Calculated properties

DFT (r2SCAN) run on oxygen vacancy near the a-La2O3/a-SiO2 interface, site with 2 La and 1 Si neighbors in amorphous SiO2, 0.3 Å away from interface 1 (remark: one site in one model; a metastable level in HSE06; not converged with the cell's size; the same calculation in HSE06 missed its lab check) finished: transition level above valence band of amorphous La2O3 (+2/+1) = 1.99 eV